Ru(0001) surface with a 1/4 ML p(2×2) oxygen adlayer in hcp hollow sites, surface Ru atom (bonded to H and 9 Ru, and to Si of the adsorbate; 1.2 Å below the adsorbate-free surface's top heavy atom) beside reacted SiH2Cl2 (split into ClHSi (on O and Ru), H (on Ru) and Cl (on Ru)), θ = 0.99 nm⁻²
functional: RPBE ΔSCF on r2SCAN+rVV10 geometries
remark: its lab check passed, but had no case like this; other products may be lower
core-level Ru 3d5/2 binding energy (from the Fermi level, calibrated to one measured line): 279.76 eV
core-level Ru 3d5/2 binding-energy shift (relative to the substrate's own line): -0.24 eV

clean RuAl(110), surface Ru atom (bonded to 6 Al and 4 Ru, and to 2 C of the adsorbate; 0.2 Å above the adsorbate-free surface's top heavy atom) beside intact adsorbed Mo(CO)6, θ = 1.00 nm⁻²
functional: r2SCAN ΔSCF on r2SCAN+rVV10 geometries
remark: its lab check passed, but had no case like this; its calibration, in a metal, may not carry over; at best metastable, as a reacted form is lower
core-level Ru 3d5/2 binding energy (from the Fermi level, calibrated to one measured line): 279.17 eV